the reaction CH3CH2CH3* → CH3CH2CH2* + H* on Ir(100) by rev-vdW-DF2 -> d(C–H) at the transition state for the bond being cleaved 1.48 angstrom, ν‡ (magnitude of the imaginary frequency, fixed slab) 862 cm-1, net adsorbate charge at the transition state from Bader analysis 0.07 e, ZPE correction to Ea,fwd -0.11 eV
the reaction HCOOH* → COOH* + H* on Mo(110) precovered with 1.7 (CH3)3CN per nm², 1.75 nm² cell by rev-vdW-DF2 -> d(C–H) at the transition state for the bond being cleaved 1.43 angstrom, ν‡ (magnitude of the imaginary frequency, fixed slab) 592 cm-1, net adsorbate charge at the transition state from Bader analysis -1.00 e, ZPE correction to Ea,fwd -0.14 eV
elementary step CH₃OH* + * → CH₂OH* + H* on Rh(100) by rev-vdW-DF2 -> d(C–H) at the transition state for the bond being cleaved 1.45 angstrom, ν‡ (magnitude of the imaginary frequency, fixed slab) 816 cm-1, net adsorbate charge at the transition state from Bader analysis 0.00 e, ZPE correction to Ea,fwd -0.16 eV
reaction chd* → cyclo[CH2CHCHCHCHCH]* + H* on Ru(0001) precovered with 0.6 cymene per nm², 1.59 nm² cell, chd: 1,3-cyclohexadiene, cymene: p-cymene by rev-vdW-DF2 -> d(C–H) at the transition state for the bond being cleaved 1.38 angstrom, ν‡ (magnitude of the imaginary frequency, fixed slab) 530 cm-1, net adsorbate charge at the transition state from Bader analysis -0.43 e